DFT results

We ran HSE06 on RbLi2BiBr5Cl in P1 (remark: doubtful: it includes the strain energy of another functional's geometry) and found that its ΔH_mix relative to RbLi2BiCl6 (R-3) and RbLi2BiBr6 (R-3) is 0.176 meV atom⁻¹.